Calculated properties

InAl2P2As (No. 156) by PET-MAD-S 1.6 (machine-learned potential) → bulk modulus 71 GPa
Pb2TiSnO6 (No. 225) by SevenNet-0 (machine-learned potential) → bulk modulus 165 GPa
BeCd2SSe2 (No. 8) by GGA-PBEsol → bulk modulus 62 GPa
ZnTiF6 (No. 163) by SevenNet-0 (machine-learned potential) → bulk modulus 26 GPa
Sr2CdZnO2Se2 (No. 156) by MACE-MPA-0 (machine-learned potential) → bulk modulus 48 GPa
La6GeAs2 (No. 38) by SevenNet-0 (machine-learned potential) → bulk modulus 52 GPa
Nb6Mn7 (R-3m) by PET-OMat-S (machine-learned potential) → bulk modulus 179 GPa
CsRb3S2 (No. 115) by GGA-PBEsol → bulk modulus 17 GPa